Simulation summary

DFT (PBEsol) run on HfZr2V2N5 (R-3m), neutral N vacancy (next to 3 V and 3 Zr), 40-atom cell (remark: doubtful) finished: density of states within about 0.4 eV of the Fermi level = 0.425 states/eV per atom, spin polarisation near the Fermi level = 4.16 %, net spin moment of the cell = 0.379 μB, largest spin moment on one atom = 1.002 μB
DFT (r2SCAN) run on orthorhombic MgGa (Cmcm, #63), Mg-site Pb (PbMg), 1 out of 12 finished: lattice constant a = 4.074 Å, lattice constant b = 9.682 Å, lattice constant c = 4.098 Å, mean distance from the doped site to its 7 nearest neighbours = 2.997 Å, change in volume per atom = 2.755 %